DFT results

crystal; space group; system; experiment; method; remark; result
Li3AgSc4Se8; P-3m1; -; -; DFT (LDA); -; effective mass of electrons 0.39 mₑ
SnLaO₂Br; I4mm; -; -; DFT-r2SCAN; -; effective mass of electrons 0.48 mₑ
CoBi2O6; P-31m; -; -; r2SCAN+SOC; -; total magnetic moment per atom 0.34 Bohr magnetons per atom
YGe₂; Cmcm; -; -; AM05; -; DOS near EF (about ±0.2 eV) 0.440 states/eV per atom
BN; Fmm2; -; -; rVV10; doubtful; b 6.692 Å
NbTlF₈; Amm2; -; -; DFT-PBEsol; -; "density 5.431 g/cm³; ⟨dNN⟩ 1.994 Å; a 7.143 Å; b 6.514 Å; lattice parameter c 5.905 Å; avg. NN distance at the Tl site (6 neighbors) 2.195 Å"
ordered GaTe₀.₂₅S₀.₇₅; Pm; -; -; HSE06+D3; -; calculated bandgap energy 2.03 eV
SrCu2S2; I4/mmm; -; -; DFT-PBEsol; -; average volume per atom 17.2 A^3/atom
Mg4Ni3In; P4/mmm; -; -; DFT-PBEsol; -; calculated bandgap energy 0.00 eV
Al₂Ga₃Hf₃; Pmmm; -; -; DFT-PBEsol; -; formation energy per atom -0.45 eV per atom
GeSe2; P41212; +4.5% shear strain between [100] and [001]; -; DFT-r2SCAN; -; "hole eff. mass (directional harmonic avg.) 0.693 mₑ; median energy of optical excitations 4.741 eV; strain energy 3.992 meV per atom; τ 1.018 GPa"
zinc-blende ZnO; -; shear strain of +1.12% between the [110] and [001] directions; unstrained ZnO (zinc blende, F-43m): band gap = 3.27 eV; DD-RSH-CAM; -; "calculated smallest direct gap 3.201 eV; median energy of optical excitations 10.29 eV"